Computed values

Within r2SCAN, ordered Mg0.9375Zn0.0625O (P4/mmm, no. 123) is found to have a VB1–VB2 splitting of 0.14 eV.
Cl2 Ge1 Sm1 Tb1 (P3m1, no. 156) was studied in r2SCAN+rVV10, where its VB1–VB2 splitting equals 0.00 eV.
Lu5GaS9 (P-1) was studied in r2SCAN, where its VB1–VB2 splitting equals 0.04 eV.
Within r2SCAN+rVV10, C6H6O3 (P-1, no. 2) is found to have a VB1–VB2 splitting of 0.73 eV.
Ag3 Cs1 Hf1 S4 (P-43m, no. 215) was studied in r2SCAN+rVV10, where its VB1–VB2 splitting equals 0.00 eV.
Within r2SCAN+rVV10, C10H11BrO3 (Cc) is found to have a VB1–VB2 splitting of 0.00 eV.
Br5 Cs1 Hg1 K2 (Immm, no. 71) was studied in r2SCAN+rVV10, where its VB1–VB2 splitting equals 0.29 eV.
Within r2SCAN+rVV10, C14H13Cl2NO2S (P-1, no. 2) is found to have a VB1–VB2 splitting of 0.10 eV.
Mg1 N6 Re2 Sr3 (P-3m1, no. 164) was studied in r2SCAN, where its VB1–VB2 splitting equals 0.61 eV.
Ac1 Li1 O8 S2 (P-3m1, no. 164) was studied in r2SCAN, where its VB1–VB2 splitting equals 0.06 eV.
Al4 Lu2 O15 Sr6 (C2, no. 5) was studied in r2SCAN, where its VB1–VB2 splitting equals 0.01 eV.
Within r2SCAN+rVV10, Br1 F1 I1 K1 (R3m, no. 160) is found to have a VB1–VB2 splitting of 0.00 eV.
Within r2SCAN+rVV10, In1 K1 P2 Zn1 (C2/m, no. 12) is found to have a VB1–VB2 splitting of 0.11 eV.
Within r2SCAN+rVV10, Ag1 La5 Se8 (I-4, no. 82) is found to have a VB1–VB2 splitting of 0.33 eV.
Within r2SCAN+rVV10, Ca2 Cd1 Cl8 Pb1 (P2/m, no. 10) is found to have a VB1–VB2 splitting of 0.69 eV.
Within r2SCAN, La1 O8 Rb1 S2 (P2/c, no. 13) is found to have a VB1–VB2 splitting of 0.00 eV.
Within r2SCAN, Au1 O4 Te1 (C2/m, no. 12) is found to have a VB1–VB2 splitting of 0.73 eV.
Within r2SCAN, stannite CuZn2InSe4 is found to have a VB1–VB2 splitting of 0.00 eV.
Within r2SCAN+rVV10, Hg2 Na1 O4 Tc1 (I-4m2, no. 119) is found to have a VB1–VB2 splitting of 2.36 eV.
Within r2SCAN+rVV10, Br1 Cl1 Rb1 (I4/mmm, no. 139) is found to have a VB1–VB2 splitting of 0.00 eV.
Within r2SCAN+rVV10, S1 Te2 Y2 (Ibam, no. 72) is found to have a VB1–VB2 splitting of 0.62 eV.
Within r2SCAN, LuVO4 (lutetium orthovanadate) (Cmcm, no. 63) is found to have a VB1–VB2 splitting of 0.00 eV.
Al1 B4 Na3 O9 (P21/m, no. 11) was studied in r2SCAN, where its VB1–VB2 splitting equals 0.06 eV.
C3H7N3O5 (C2/c, no. 15) was studied in r2SCAN+rVV10, where its VB1–VB2 splitting equals 0.00 eV.